First-principles data

LC-ωPBE-D3(BJ)/SMD//B3LYP-D4 run on the aqueous cleavage of the Si-Cl bond of SiCl3-Cl by acid hydrolysis with H3O⁺, 3 further explicit waters, etchant at 1 mol/L, associative path (remark: this method missed its lab check; probably too high, as the hydronium must stay beside the bond) finished: G(reactant complex) − G(separated reactants) at 25 °C = 49.3 kJ/mol, activation free energy from the separated reactants to the first transition state (Si–O bond formation) at 25 °C = 84.3 kJ/mol, ΔG_IM relative to the sum of the isolated reactants (adduct intermediate, T = 25 °C) = 69.0 kJ/mol, free energy of the second transition state (Si–Cl bond breaking and 2 hydrogen transfers) with respect to the isolated reactants at 25 °C = 79.5 kJ/mol, ΔG(separated reactants → product complex) at 25 °C = 29.3 kJ/mol
ωB97M-V/C-PCM//B3LYP-D4 run on HF-induced splitting of Si(OH)3-NHBH2 (SiBN model cluster) at its Si–N bond under aqueous conditions, 3 additional explicit H₂O, etchant at 1 mol L⁻¹, associative reaction path (remark: this method missed its lab check) finished: G(reactant complex) − G(separated reactants) at 25 °C = 19.0 kJ/mol, free energy of TS1 (Si–F formation with H transfer) relative to the isolated reactants at 25 °C = 69.9 kJ/mol, ΔG_IM relative to the sum of the isolated reactants (adduct intermediate, T = 25 °C) = 42.2 kJ/mol, ΔG‡ of the second TS (Si–N scission with H transfer, 25 °C) measured from the separated reactants = 80.3 kJ/mol, ΔG(separated reactants → product complex) at 25 °C = -43.1 kJ/mol
LC-ωPBE-D3(BJ)/SMD//B3LYP-D4 run on Si-Si bond cleavage in Si(SiH3)2(OH)-SiH3 (a cluster model of silicon) by HF in aqueous solution, 3 additional explicit H₂O, etchant at 1 mol L⁻¹, associative reaction path (remark: this method missed its lab check) finished: G(reactant complex) − G(separated reactants) at 25 °C = 17.7 kJ/mol, G(TS1) − ΣG(isolated reactants) at 25 °C (Si–F bond formation and 2 H transfers) = 68.0 kJ/mol, ΔG_IM relative to the sum of the isolated reactants (adduct intermediate, T = 25 °C) = 68.4 kJ/mol, ΔG(TS2) vs. separated reactants (Si–Si cleavage, 2 H transfers, 25 °C) = 110.1 kJ/mol, ΔG(separated reactants → product complex) at 25 °C = -69.8 kJ/mol
LC-ωPBE-D3(BJ)/SMD//B3LYP-D4 run on cleavage of the Si–Si bond in the Si cluster model Si(OH)3-SiH3 by aqueous HF2⁻, 2 additional explicit H₂O, etchant at 1 mol L⁻¹, associative reaction path (remark: this method missed its lab check) finished: G(reactant complex) − G(separated reactants) at 25 °C = 9.0 kJ/mol, activation free energy from the separated reactants to the first transition state (Si–F bond formation) at 25 °C = 54.0 kJ/mol, ΔG_IM relative to the sum of the isolated reactants (adduct intermediate, T = 25 °C) = 30.9 kJ/mol, ΔG(TS2) vs. separated reactants (Si-Si breaks, H transfer, 25 °C) = 73.5 kJ/mol, ΔG(separated reactants → product complex) at 25 °C = -95.8 kJ/mol
ωB97M-V/SMD//B3LYP-D4 run on Ge-Ge oxidation step for SiGe in aqueous H2O2 (cluster model: Ge(GeH3)(SiH3)(OH)-GeH3), reactants plus 3 explicit H2O, etchant conc. 1 M, multistep oxidative route (remark: this method missed its lab check) finished: G(reactant complex) − G(separated reactants) at 25 °C = 19.9 kJ/mol, ΔG_IM relative to the sum of the isolated reactants (adduct intermediate, T = 25 °C) = 111.1 kJ/mol, ΔG(25 °C) for separated reactants → TS2 (Ge–Ge and O–O cleavage with Ge–O formation and H transfer) = 152.4 kJ/mol, ΔG(separated reactants → product complex) at 25 °C = -349.1 kJ/mol
PBE0-D3(BJ)/SMD//B3LYP-D4 run on rupture of the Si–O bond of the HSQ model compound SiH(OSiH3)2–OSiH3 by the OH⁻ anion in aqueous media, 3 additional explicit H₂O, etchant at 1 mol L⁻¹, associative reaction path (remark: this method missed its lab check) finished: G(reactant complex) − G(separated reactants) at 25 °C = 44.3 kJ/mol, free energy of TS1 (Si–O formation with H transfer) relative to the isolated reactants at 25 °C = 44.0 kJ/mol, ΔG_IM relative to the sum of the isolated reactants (adduct intermediate, T = 25 °C) = 8.5 kJ/mol, G_rel(TS2) at 25 °C (Si–O bond rupture, isolated reactants = 0) = 32.0 kJ/mol, ΔG(separated reactants → product complex) at 25 °C = -10.3 kJ/mol
PBE0-D3(BJ)/SMD//B3LYP-D4 run on Si–O bond cleavage in Si(OH)2F-OSi(OH)3 (SiO2 cluster model) by HF2⁻ and NH4⁺ in aqueous solution, 3 additional explicit water molecules, 1 M preassociated etchant, associative pathway (remark: this method missed its lab check) finished: G(reactant complex) − G(separated reactants) at 25 °C = -1.5 kJ/mol, activation free energy from the separated reactants to the first transition state (Si–F bond formation) at 25 °C = 23.7 kJ/mol, ΔG of the first intermediate (adduct) vs. separated reactants at 25 °C = 8.7 kJ/mol, G(INT2, adduct) − G(separated reactants) at 25 °C = 38.3 kJ/mol, Gibbs free energy of TS3 (Si-O bond cleavage) relative to the separated reactants at 25 °C = 43.4 kJ/mol, ΔG(separated reactants → product complex) at 25 °C = -7.4 kJ/mol
PBE0-D3(BJ)/SMD//B3LYP-D4 run on H3O⁺-mediated hydrolysis of the Si–C bond of the SiC or SiCO model cluster Si(OH)2F-CH2SiH3 in water, 3 additional explicit water molecules, 1 M etchant, direct pathway without adduct formation (remark: this method missed its lab check; probably too high, as the hydronium must stay beside the bond) finished: G(reactant complex) − G(separated reactants) at 25 °C = 25.3 kJ/mol, Gibbs free energy change from the isolated reactants to the first transition state, which involves hydrogen transfer, at 25 °C = 162.5 kJ/mol, Gibbs energy of the uncleaved intermediate referenced to infinitely separated reactants at 25 °C = 156.8 kJ/mol, ΔG(separated reactants → product complex) at 25 °C = -31.2 kJ/mol